- tetragonal Ba4As2O (100) (I4mm), d_slab = 5.1 Å: SCAN+rVV10 (remark: doubtful: it includes the strain energy of another functional's geometry) γ_surf 0.47 J m⁻²
- monoclinic InAl4AsSbP3 (Cm): HSE06 mixing enthalpy with respect to Imm2 InAl4AsSb4 and Imm2 InAl4AsP4 31.72 meV atom⁻¹
- tetragonal Fe7Ir (I4/mmm): PBEsol K_0 212 GPa
- tetragonal MnAu4Ag (101) (P4/mmm), d_slab = 9.4 Å: r2SCAN+rVV10 (remark: not the ground state; doubtful) average DOS within approximately ±0.2 eV of the Fermi level 0.353 states/eV per atom, spin polarisation in the vicinity of the Fermi level -0.66 %
- hexagonal Y3MnAl3Ge2 (P-62m): SevenNet-0 (machine-learned potential) VRH shear modulus G 28.28 GPa, Young's modulus E in the Hill approximation 75.59 GPa, elastic constant C11 102.9 GPa, elastic constant C12 59.42 GPa, elastic constant C13 61.03 GPa, elastic constant C33 129.4 GPa
- triclinic Sr2Ca3Zn2 (P-1), neutral V_Ca (4-fold site), 35-site supercell, all Δμ = 0 relative to the elemental phases: r2SCAN E_f 1.25 eV
- tetragonal ZrNbN (100) (P4/nmm), d_slab = 8.2 Å: optB86b-vdW average DOS within approximately ±0.2 eV of the Fermi level 0.741 states/eV per atom
- orthorhombic ZrNiGe (001) (Pnma), d_slab = 3.6 Å: LDA (remark: doubtful: it includes the strain energy of another functional's geometry) γ_surf 2.32 J m⁻²
- monoclinic Sc5CCl8 (C2/m), I_Cl (site 2 of 4), 1 in every 16 substituted: LDA (remark: doubtful: it includes the strain energy of another functional's geometry) substitutional energy 1.43 eV
- rhombohedral SrCdAsI (R-3m), ultrathin sheet, layer count 2: rVV10 hole conductivity effective mass (directional harmonic mean) 0.225 m_e
- cubic Bi2Pd (110) (Fm-3m), d_slab = 9.5 Å: MGGAC (remark: doubtful) average DOS within approximately ±0.2 eV of the Fermi level 0.517 states/eV per atom
- orthorhombic Fe5Co6Ga (Immm): SevenNet-l3i5 (machine-learned potential) lowest zone-center optical phonon frequency (negative if imaginary) -53.80 cm^-1